DFT results

Q: What does r2SCAN give for Mn3TeS2 (Ibam, no. 72)?
A: The ρ is 4.28 g/cc and the cohesive energy is 3.82 eV per atom.

Q: What does r2SCAN give for Na4Mg4Pb3 (I4/mmm)?
A: The ρ is 4.75 g/cc, the cohesive energy is 1.99 eV per atom and the density of states at the Fermi energy is 0.041 per eV per atom.

Task: estimate the r2SCAN result for Mo3BN5 (P1, no. 1).
Answer: ρ 5.96 g/cc, energy relative to the most stable decomposition products 84 meV atom⁻¹, cohesive energy 5.88 eV per atom and density of states at the Fermi energy 0.10 per eV per atom

Q: What does r2SCAN+rVV10 give for AgC2Sb (P-1, no. 2)?
A: The ρ is 6.27 g/cc, the energy relative to the most stable decomposition products is 44 meV atom⁻¹, the cohesive energy is 5.30 eV per atom and the density of states at the Fermi energy is 0.14 per eV per atom.

Q: What does r2SCAN give for BaCrNb4O8 (P4/m, no. 83)?
A: The ρ is 6.55 g/cc, the energy relative to the most stable decomposition products is 33 meV atom⁻¹, the cohesive energy is 6.50 eV per atom and the density of states at the Fermi energy is 0.10 per eV per atom.

Q: What does r2SCAN give for RhOF (Pmn2_1, no. 31)?
A: The ρ is 6.86 g/cc, the energy relative to the most stable decomposition products is 14 meV atom⁻¹ and the cohesive energy is 4.34 eV per atom.

Q: What does r2SCAN+U give for PrCuO3 (Pnma, no. 62)?
A: The ρ is 7.33 g/cc and the energy relative to the most stable decomposition products is 23 meV atom⁻¹.

Task: estimate the r2SCAN+rVV10 result for BAsO3Se (P2_1, no. 4).
Answer: ρ 3.55 g/cc, energy relative to the most stable decomposition products 100 meV atom⁻¹ and cohesive energy 4.95 eV per atom